formula & space group & functional & L* & CIELAB a* (+ red, − green) & color parameter b* & CIE 1976 a,b chroma \\
\hline
TiPdAl$_5$ & P4/mmm & r2SCAN meta-GGA & 75 & 0.00 & 4 & 4 \\
BaIrCuZn & R3m & r2SCAN meta-GGA & 78 & -2 & 1 & 2 \\
Hf$_3$Ru$_2$Cu & P4/mmm & r2SCAN meta-GGA & 76 & -1 & 5 & 5 \\
La$_2$Pt$_4$AuGe$_3$ & P-4m2 & r2SCAN meta-GGA & 73 & -2 & 2 & 3 \\
Tb$_5$Au$_2$Bi & I4/mcm & r2SCAN meta-GGA & 73 & 2 & 9 & 9 \\
Fe4Rh2GaSi & P-4m2 & r2SCAN meta-GGA & 80 & 1 & 10 & 10 \\
Sr$_2$Zn$_4$InGa$_3$ & P-4m2 & r2SCAN meta-GGA & 78 & -4 & 0.00 & 4 \\
Pd5PtAs & P4/mmm & r2SCAN meta-GGA & 81 & 2 & 3 & 3 \\
ordered Hf$_{0.5}$Ti$_{0.5}$Si & P2$_1$/m & r2SCAN meta-GGA & 75 & 1 & 3 & 3 \\
HfZrAu$_2$Ga$_2$ & P-6m2 & r2SCAN meta-GGA & 79 & -4 & 5 & 6 \\
Pt5Zn2Si & Pbam & r2SCAN meta-GGA & 83 & -1 & 6 & 6 \\
Sc$_2$Ag$_3$Sn$_3$ & Pmmm & r2SCAN meta-GGA & 82 & 1 & 3 & 3 \\
U2Ti & P6/mmm & r2SCAN meta-GGA & 86 & -1 & 0.00 & 1 \\
CaRh$_{12}$B$_6$ & R-3m & r2SCAN meta-GGA & 80 & 2 & 1 & 2 \\
Sr2PdAl4Si3 & P-4m2 & r2SCAN meta-GGA & 76 & 6 & -4 & 7 \\
VWRhIr & I-4m2 & r2SCAN meta-GGA & 84 & -2 & 3 & 4 \\